Computed values

| Crystal | Space group | System | Functional | Remark | Result |
|---|---|---|---|---|---|
| 2H-NbSe2 | - | Cl dopant on a Se site (Cl_Se), 1 in 16 | r2SCAN | doubtful: the cells may differ in a second way, such as a distortion that only some of them made, so their differences needn't come from the stated change | density of states within about 0.4 eV of the Fermi level 0.574 states/eV per atom |
| Sn3Ge4 | P1 | - | PBEsol | - | density of states within about 0.4 eV of the Fermi level 0.119 states/eV per atom |
| NbRu2Al | Fm-3m | Pb substituting for Ru, 1 in 16 | PBEsol | - | density of states within about 0.4 eV of the Fermi level 0.395 states/eV per atom |
| SrAs3 | C2/m | - | r²SCAN+D3(BJ)-ATM | - | density of states within about 0.4 eV of the Fermi level 0.089 states/eV per atom |
| CaPt2ZnSi | P4/nmm | - | HSE12 | - | density of states within about 0.4 eV of the Fermi level 0.356 states/eV per atom |
| Hf5ZrN5 | C2/m | - | HSE06 | - | density of states within about 0.4 eV of the Fermi level 0.289 states/eV per atom |
| La3Ag2Al7 | R-3m | - | MS1 | - | density of states within about 0.4 eV of the Fermi level 0.387 states/eV per atom |
| Nb2AuC | R-3m | neutral missing Nb atom (v_Nb), 28-atom cell | HSE06 | - | density of states within about 0.4 eV of the Fermi level 0.368 states/eV per atom |
| Ti3TaAl4 | C2/m | Ga substituting for Al (site 1 of 2), 1 in 16 | TM | doubtful: the cell isn't fully relaxed | density of states within about 0.4 eV of the Fermi level 0.730 states/eV per atom |
| Hf4TaNb2C7 | Cm | - | r2SCAN | - | density of states within about 0.4 eV of the Fermi level 0.250 states/eV per atom; energy of mixing from Hf4Nb3C7 and Hf4Ta3C7 in the C2/m structure -1.079 meV/atom |
| Ti2MoSi2 | P4/mbm | - | PBEsol | - | density of states within about 0.4 eV of the Fermi level 0.503 states/eV per atom |
| Hf4NbZn5 | P4/mmm | neutral Zn vacancy (site 3 of 3), 40-atom cell | PBEsol | - | density of states within about 0.4 eV of the Fermi level 0.649 states/eV per atom |
| CaZrCu2 | P4/mmm | neutral Ca antisite on the Zr site (Ca_Zr), 32-atom cell | PBEsol | - | density of states within about 0.4 eV of the Fermi level 0.738 states/eV per atom |
| Sc4RuAg3 | P4/mmm | neutral missing Sc atom (v_Sc) (13-fold site), 32-atom cell | HSE06 | - | density of states within about 0.4 eV of the Fermi level 0.576 states/eV per atom |
| Sc2NbSi2 | P4/mbm | Zr dopant on a Sc site (Zr_Sc), 1 in 12 | LDA | - | density of states within about 0.4 eV of the Fermi level 0.814 states/eV per atom |
| BaSrPtZn | R3m | - | HSE06 | - | density of states within about 0.4 eV of the Fermi level 0.590 states/eV per atom |
| BaMg2PtAu | Fmm2 | - | SCAN+rVV10 | - | density of states within about 0.4 eV of the Fermi level 0.400 states/eV per atom |
| γ-CuTi-type TiAg | - | Ni dopant on an Ag site (Ni_Ag), 25% Ni | r²SCAN+SOC | - | density of states within about 0.4 eV of the Fermi level 0.585 states/eV per atom |
| La6AsS5 | C2/m | - | PBEsol | - | density of states within about 0.4 eV of the Fermi level 0.483 states/eV per atom |
| ordered W0.75Mo0.25GeSi | P4mm | neutral missing Ge atom (v_Ge) (next to 1 Ge, 4 Si and 5 W), 48-atom cell | HSE06 | - | density of states within about 0.4 eV of the Fermi level 0.191 states/eV per atom |
| Ba3Pt4Sn4 | I-42m | Ca substituting for Ba, 1 in 9 | PBEsol | - | density of states within about 0.4 eV of the Fermi level 0.598 states/eV per atom |
| LaGa2Ge2 | P-3m1 | neutral Ga vacancy, 30-atom cell | PBEsol | - | density of states within about 0.4 eV of the Fermi level 0.328 states/eV per atom |
| HfZr3N4 | P-6m2 | Ti substituting for Hf, 1 in 4 | BEEF-vdW | - | density of states within about 0.4 eV of the Fermi level 0.296 states/eV per atom |
| PdAuO2 | P63/mmc | In substituting for Au, 1 in 8 | HSE06 | doubtful: the cells may differ in a second way, such as a distortion that only some of them made, so their differences needn't come from the stated change | density of states within about 0.4 eV of the Fermi level 0.316 states/eV per atom |